Q: What does hybrid DFT (HSE06) give for a TiVMoCo(1 1 0) slab [No. 216] (slab thickness = 8.4 Å)?
A: The theoretical E_gap is 0.00 eV.

Task: estimate the DFT (r2SCAN) result for Li3TeF [No. 221].
Answer: theoretical E_gap 3.42 eV